When MnSnRuO6 (P4_2nm) is calculated with r2SCAN+U, the electron effective mass m* is 2.00 mₑ.

When MnTa4Se8 (F-43m) is calculated with r²SCAN, the electron effective mass m* is 1.70 mₑ.

We ran r²SCAN on SrSeO3 (P2_1/m) and found that its electron effective mass m* is 1.70 mₑ.

We ran r2SCAN+rVV10 on CdH2SCl2 (Cmc2_1) and found that its electron effective mass m* is 0.45 mₑ.